First-principles data

## tetragonal InPt$_2$Fe (P4/mmm, #123)
WC results
remark: not the ground state
electronic density of states near the Fermi level (within about 0.2 eV): 0.712 states/eV per atom
mean Fermi velocity ⟨v$_F$⟩: 3.934 10⁵ m/s
spin polarization ratio near the Fermi energy: -59.03 %
highest spin moment of any atom: 3.035 μB

## half-Heusler BiPtEr, on the lattice of ErPtSb
HSE12 results
remark: doubtful: the run may have ended in a false, metastable or unconverged electronic or spin state
electronic density of states near the Fermi level (within about 0.2 eV): 1.903 states/eV per atom
spin polarization ratio near the Fermi energy: -98.87 %
highest spin moment of any atom: 2.964 μB

## orthorhombic ZrSc$_2$O (Cmmm, #65)
r2SCAN+rVV10 results
electronic density of states near the Fermi level (within about 0.2 eV): 0.877 states/eV per atom
mean Fermi velocity ⟨v$_F$⟩: 3.060 10⁵ m/s

## TiTe3 (P21/m), at 4 GPa
HSE06+D3(BJ) results
electronic density of states near the Fermi level (within about 0.2 eV): 0.225 states/eV per atom

## orthorhombic PbGe$_2$ (Imm2, #44), on the lattice of SnGe2
hybrid DFT (HSE06) results
electronic density of states near the Fermi level (within about 0.2 eV): 0.042 states/eV per atom

## cubic CuPdLaCa (F$\bar{4}$3m, #216)
DFT (r2SCAN) results
electronic density of states near the Fermi level (within about 0.2 eV): 0.628 states/eV per atom
mean Fermi velocity ⟨v$_F$⟩: 5.230 10⁵ m/s
polycrystalline shear modulus in the Voigt-Reuss-Hill approximation: 23.69 GPa
Young's modulus E in the Hill approximation: 62.80 GPa
c$_{11}$: 93.75 GPa
c$_{12}$: 42.95 GPa

## MgZr6Al (P4/mmm)
DFT (LDA) results
electronic density of states near the Fermi level (within about 0.2 eV): 0.834 states/eV per atom

## trigonal TiHf$_2$S$_2$Se$_4$ (P3m1, #156)
rVV10 results
electronic density of states near the Fermi level (within about 0.2 eV): 0.139 states/eV per atom
polycrystalline shear modulus in the Voigt-Reuss-Hill approximation: 23.61 GPa
Young's modulus E in the Hill approximation: 58.52 GPa
c$_{11}$: 116.9 GPa
c$_{12}$: 25.26 GPa
c$_{13}$: 12.25 GPa

## tetragonal Al$_3$PtSr (I4mm, #107)
hybrid DFT (HSE06) results
electronic density of states near the Fermi level (within about 0.2 eV): 0.368 states/eV per atom
polycrystalline shear modulus in the Voigt-Reuss-Hill approximation: 39.30 GPa
Young's modulus E in the Hill approximation: 101.1 GPa
c$_{11}$: 133.0 GPa
c$_{12}$: 28.41 GPa
c$_{13}$: 65.29 GPa

## cubic Mn$_7$Pd (Fm$\bar{3}$m, #225)
HISS results
electronic density of states near the Fermi level (within about 0.2 eV): 0.401 states/eV per atom
spin polarization ratio near the Fermi energy: -58.91 %
highest spin moment of any atom: 3.798 μB

## Mg2Zr2Zn (I4/mmm)
DFT-PBEsol results
electronic density of states near the Fermi level (within about 0.2 eV): 0.690 states/eV per atom
polycrystalline shear modulus in the Voigt-Reuss-Hill approximation: 34.86 GPa
Young's modulus E in the Hill approximation: 89.83 GPa
c$_{11}$: 102.2 GPa
c$_{12}$: 60.61 GPa
c$_{13}$: 56.91 GPa

## rhombohedral Au$_3$Ca$_2$Si (R$\bar{3}$m, #166), on the lattice of Ca2Pd3Si
rMGGAC results
electronic density of states near the Fermi level (within about 0.2 eV): 0.352 states/eV per atom